DFT results

PBEsol predicts that HfVO4 in Cmmm (-3% biaxial strain in the (001) plane) has an electronic density of states near the Fermi level (within about 0.2 eV) of 0.458 states/eV per atom, a near-E_F spin polarization of 99.97 %, a maximum site-projected spin moment of 1.001 μ_B and an average in-plane normal stress (+ tensile, − compressive) of -11.27 GPa.
PBEsol predicts that TaVS5 in Pm (at 6 GPa) has a maximum first-shell bond length around sulfur of 2.373 Å and a relative change in volume ΔV/V_0 of -12.24 %.
LDA predicts that a sheet of AsCl3 has an effective mass of electrons of 0.62 m0.
SCAN predicts that Sc2GaAlO6 in P-6m2 (-2.25% uniaxial strain along [1-100]) has an effective mass of electrons of 0.58 m0.
r2SCAN+rVV10 gives ordered W₀.₂₅Mo₀.₇₅Se₀.₂₅Te₁.₇₅ in Pm (+2.4% biaxial (001) strain at constant perpendicular cell length) an electronic density of states near the Fermi level (within about 0.4 eV) of 0.320 states/eV per atom.
WC predicts that Ga2AlSb3 in I-4m2 has an elastic tensor component C33 of 81.61 GPa and an elastic tensor component C44 of 38.44 GPa.
PBE gives K3NaW2O6 in P-3 a hole effective mass (harmonic mean over directions) of 2.808 m0.
GFN1-xTB (tight binding) predicts that AuCu₅Br₆ in P3m1 has an elastic tensor component C13 of 39.81 GPa, an elastic tensor component C33 of 77.35 GPa and an elastic tensor component C44 of 8.37 GPa.
PBEsol gives Pt2Si in P63/mmc (at 8 GPa) (remark: doubtful) a c-axis length of 5.821 Å and a maximum first-shell bond length around platinum of 2.911 Å.
PET-OMAD-S (machine-learned potential) gives In₂AlPSb₂ in Cm a bulk modulus K of 52 GPa.
PBEsol gives Fe₂Mn₂Ni in I4mm (remark: not the ground state) an electronic density of states near the Fermi level (within about 0.2 eV) of 1.526 states/eV per atom, a near-E_F spin polarization of -19.18 % and a maximum site-projected spin moment of 2.476 μ_B.
PBE+D3 gives InGaP2 in Cm (at 0.5 GPa) a hole effective mass (harmonic mean over directions) of 0.169 m0.
SevenNet-0 (machine-learned potential) gives Ag₄FCl₃ in P4/mmm (+1% biaxial (110) strain at constant perpendicular cell length) a strain energy of 0.868 meV per atom and an average in-plane normal stress (+ tensile, − compressive) of 0.639 GPa.
PET-OMat-S (machine-learned potential) gives YSc2N3 in I4/mmm a volume of 12.7 Å3/atom.
PBEsol+U gives ordered Sn₀.₅Si₀.₅O₂ in F4̄3m (remark: doubtful) a hole effective mass (harmonic mean over directions) of 2.468 m0.
r2SCAN predicts that PdPtAsI in P3m1 has an enthalpy of formation of -0.11 eV atom⁻¹.